free-standing (112) slab of tetragonal (P42/nmc) HfO2 with 8 cation layers, indexed on a 3.6 × 3.6 × 5.2 Å cell, with 2 H2O taken up on each face per 36 Å² cell by PBEsol on r²SCAN+rVV10 geometries (remark: not checked against measurements; it may have no barrier to the lower form; sensitive to the arrangement of H; only metastable) → magnitude of the difference between its faces' vacuum levels 0.00 eV
a free-standing (-101) film of 8 cation layers cut from monoclinic (P21/c) ZrO2, with 1 HCl taken up on each face per 35 Å² cell by r²SCAN on r²SCAN+rVV10 geometries (remark: not checked against measurements; sensitive to the arrangement of H) → magnitude of the difference between its faces' vacuum levels 0.00 eV
unsupported 6-cation-layer slab model of the rutile (P42/mnm) TiO2 (100) surface, 2×2 cell, with 3 HCl taken up on each face per 54 Å² cell by LDA on r²SCAN+rVV10 geometries (remark: not checked against measurements; sensitive to the arrangement of H) → magnitude of the difference between its faces' vacuum levels 0.06 eV
unsupported 6-cation-layer Hf0.5Zr0.5O2 (100) slab cleaved from the monoclinic P21/c phase, Hf and Zr in alternate planes, with 1 HCl taken up on each face per 27 Å² cell by LDA on r²SCAN+rVV10 geometries (remark: not checked against measurements; sensitive to the arrangement of H) → magnitude of the difference between its faces' vacuum levels 0.03 eV